Calculated properties

Q: What does PBEsol at r2SCAN's lattice give for a Ga–C defect pair (Ga(Si)–C(O)) in alpha-quartz silicon(IV) oxide in #154 (charge -1, C1 symmetry)?
A: The bond length r(C–Si) in the defect centre is 1.783 angstrom.

Task: estimate the ωB97X-D3(BJ) result for gaseous IrCp(NMe3)⁻ (doublet, rearranged, anion of: (cyclopentadienyl)(trimethylamine)iridium).
Answer: zero-point energy 5.567 eV

Task: estimate the RPBE//rev-vdW-DF2 result for the reaction SiCl3CH3* → CH3* + SiCl3* on W(110) (remark: the path may rise further; only an estimate, as no saddle converged; further bonds break past the saddle).
Answer: apparent activation barrier, referenced to the gas-phase reactant 0.53 eV

Task: estimate the RPBE on rescaled rev-vdW-DF2 geometries result for F in place of one Mo atom 1.2 Å below the Si-terminated hexagonal MoSi2(10-11) surface (F relaxes off the site) (remark: the same calculation in rev-vdW-DF2 missed its lab check on pure metals; metastable, as the impurity lies lower away from the site).
Answer: substitution energy of F for Mo (F referenced to gas-phase HF minus ½ H2, Mo to solid Mo) 1.78 eV and impurity segregation energy, E(this site) − E(same site type 4.6 Å deep) -2.25 eV

Task: estimate the DLPNO-CCSD(T)/CBS//B3LYP-D4 plus ωB97M-V/SMD solvation result for the aqueous cleavage of the Si-N bond of Si(NH2)3-NHSiH3 (a cluster model of silicon nitride) by F⁻ (3 further explicit waters, etchant at 1 mol/L, associative path) (remark: this method missed its lab check).
Answer: product-complex free energy at 25 °C, referenced to the free reactants 13.0 kJ mol⁻¹

Q: What does ωB97M-V//ωB97X-D3(BJ) give for the gas-phase dissociation HfF4(CO)⁺ (in loosely held pieces) → HfF4 + CO⁺ (remark: not checked against measurements; DFT may falsely share the charge between the ion's pieces)?
A: The energy of dissociation at 0 K is 2.07 eV.

Q: What does r2SCAN meta-GGA give for Mg on Si's site in diamond cubic Si in Fd-3m (in its lowest form at each charge) (remark: the spin is unsure)?
A: The relaxation volume at charge +1, Fermi level at the top of the valence band is 12.3 Å3, the relaxation volume of the defect with charge +1, electron chemical potential at the CBM is 9.4 Å3, the ∂E^f/∂ε_biax, (001) plane, tensile ε > 0, q = +1, EF = VBM is -94 meV/% and the ∂E_form/∂ε for [110] uniaxial loading with free lateral relaxation, tensile strain positive, charge +1, Fermi energy at the VBM is -44 meV/%.

Q: What does PBE0-D3(BJ)//ωB97X-D3(BJ) give for the gas-phase ion-pair formation e⁻ + HfHF2 → HfHF⁺ + F⁻ + e⁻ (remark: not checked against measurements)?
A: The thermodynamic threshold energy at 0 K is 10.87 eV.